{"compound": "amorphous Ta2O5 with 4.7 OH per nm²", "system": "reaction O-H* + Hf(NMe2)4 → O-Hf(NMe2)3* + HNMe2 (Hf(NMe2)4 = tetrakis(dimethylamido)hafnium) at a full inhibitor layer of butanethiol (bound by BuSH + OH* → C4H9S* + H2O; 3.1 per nm²), 1.27 nm² cell", "method": "HSE06-D3(BJ)//r2SCAN+rVV10", "remark": "not checked against measurements; one patch of a glass that a learned potential made; the slab has a lower form", "reaction energy with the products still adsorbed, referenced to the separated reactants [eV]": -1.83, "reaction energy to the fully separated products, referenced to the separated reactants [eV]": -1.54}
{"compound": "wurtzite gallium nitride", "space_group": "P6₃mc", "system": "vacancy on the gallium sublattice, lowest-energy configuration for each charge state", "method": "HSE", "remark": "the spin is unsure; not checked against measurements", "hydrostatic strain-induced shift in formation energy for charge state q = 0 at ΔV/V = -1.5% [meV]": 50, "hydrostatic strain-induced shift in formation energy for charge state q = 0 at ΔV/V = +1.5% [meV]": -65, "change in defect formation energy at -2% biaxial strain in the (001) plane for charge state 0 [meV]": 42, "change in defect formation energy at +2% biaxial strain in the (001) plane for charge state 0 [meV]": -179, "E_form(ε = -1%) − E_form(ε = 0), uniaxial σ ∥ [100], q = 0, lowest-energy orientation [meV]": 13, "E_form(ε = +1%) − E_form(ε = 0), uniaxial σ ∥ [100], q = 0, lowest-energy orientation [meV]": -26}
{"compound": "free pair of neutral hydrogen and bismuth atoms", "system": "lowest state identified, spin-unrestricted SCF", "method": "scalar-relativistic r2SCAN", "number of unpaired electrons (nα − nβ) at r = 0.07 Å": 2, "number of unpaired electrons (nα − nβ) at r = 0.1 Å": 2, "number of unpaired electrons (nα − nβ) at r = 0.125 Å": 2, "number of unpaired electrons (nα − nβ) at r = 0.15 Å": 2, "number of unpaired electrons (nα − nβ) at r = 0.2 Å": 2, "number of unpaired electrons (nα − nβ) at r = 0.25 Å": 2}
{"compound": "TiN(100) (clean surface)", "system": "reaction Ru(EtCp)(dmpd) → Ru(dmpd)* + EtCp* (Ru(EtCp)(dmpd) = (2,4-dimethylpentadienyl)(ethylcyclopentadienyl)ruthenium) at a full inhibitor layer of aniline (bound by aniline → C6H6N* + ½ H2; 4.5 per nm²), 1.78 nm² supercell", "method": "optB88-vdW//r2SCAN+rVV10", "remark": "not checked against measurements; a structure isn't fully relaxed; a surface atom is drawn up, over an unknown barrier; from a constrained structure, not a true saddle; its electronic state is in doubt", "ETS relative to the separated reactants [eV]": 4.93, "Ea from the adsorbed state [eV]": 5.63, "inhibitor-induced shift in transition-state energy (inhibited minus uninhibited surface, each at its best site) [eV]": 4.74}
{"compound": "NHN* dissociation to N₂* + H* at the (111) surface of copper", "method": "optB88-vdW//rev-vdW-DF2", "remark": "not checked against measurements", "reaction energy with each species adsorbed separately [eV]": -1.50}
{"compound": "anatase TiO₂ supercell of 8 formula units with 1 Lu substituting for Ti and 1 F for O", "system": "lowest arrangement found, stress-free, space group Cmm2, the ideal anatase cell's axes a ≤ b", "method": "DFT-LDA", "remark": "the same calculation in r2SCAN+rVV10 missed its lab check", "frequency of the a-polarised soft phonon [cm-1]": 250, "frequency of the soft mode polarized along b [cm-1]": 59, "soft-mode frequency along the c axis [cm-1]": 351, "soft-mode fraction of the ionic dielectric constant along a": 0.23, "ratio of the soft-mode dielectric strength to the ionic permittivity along b": 0.13, "proportion of the ionic dielectric response along c arising from the soft phonon": 0.14}
{"compound": "C dangling bond back-bonded to three Si atoms near the interface of SiO₂ on the polar faces of 4H-SiC (model 2)", "system": "0.8 Å into the 4H-SiC from interface 2, the C face, (000-1), of 4H-SiC against SiO2, total charge 0, reaction: C• + H2 → C-H + H", "method": "RPBE", "remark": "one path at one site in one model; the same calculation in HSE06 missed its lab check", "activation energy of the forward reaction [eV]": 0.45, "Ea,rev [eV]": 0.28, "reaction energy, ΔE [eV]": 0.17}
{"compound": "initially bare Ge(100), with buckled dimers (p(2×2)), after adsorbing 6.3 HF per nm²", "system": "1.28 nm² cell", "method": "r2SCAN+rVV10", "remark": "a rebuilt layer, which a real surface needn't reach; from a provisional projection", "mean ICOHP per H–Ge bond, added H with 1 Ge neighbours [eV]": -6.15, "ICOBI bond index of the H–Ge bonds, averaged over added H with Ge coordination number 1": 0.93}